First-principles data

crystal & case & theory & mean Z* of Ga [e] & mean Z* of Hf [e] & mean Z* of Zr [e] & mean Z* of O [e] \\
\hline
Hf$_{0.5}$Zr$_{0.5}$O$_{2}$ (polar orthorhombic Pca2₁) doped with Ga on 6.25% of the cation sublattice and charge-balanced by vacancies on 1.56% of O sites & (111) film, ε$_{xx}$ = ε$_{yy}$ = +1%, single SQS cell (Hf$_{15}$Zr$_{15}$Ga$_{2}$O$_{63}$) & r2SCAN+rVV10 & 3.49 & 5.21 & 5.29 & -2.61 \\